Formula & Symmetry & Functional & net spin moment [μB per atom] \\
\hline
GdGaWO6 & P21 & r2SCAN & 0.00 \\